Calculated properties

monoclinic Ag8Cd2GdNaS8Se8Sn4 (C2, No. 5) by r²SCAN+rVV10 => volume 25.4 Å³/atom
Mg5Zn3WSi3O17 (P1) by r2SCAN => net moment 0.00 μB/atom
rhombohedral Pt7Y6Zn (R-3, No. 148), (41-50) face by r2SCAN => surface energy 1.21 J/m2
tetragonal B2CPa (I4_1/amd, No. 141) by r2SCAN => bulk modulus 217 GPa